DFT results

| compound | case | method | remark | ¹⁷O quadrupolar coupling constant C_Q [MHz] |
|---|---|---|---|---|
| InGaZnO₄ in the amorphous state | O atom (bonded to 2 In and 1 Ga; 3.62 Å from the defect) at an O vacancy holding one H (charge +1; as H on metal; the missing O was bonded to 2 In and 1 Zn; nearest metals In at 2.0 Å, In at 2.2 Å, Zn at 2.6 Å, Ga at 3.4 Å and Ga at 3.6 Å) | HSE06 on r2SCAN geometries | such values missed their lab check; a learned potential made the glass; includes a lasting rearrangement of the glass | 6.30 |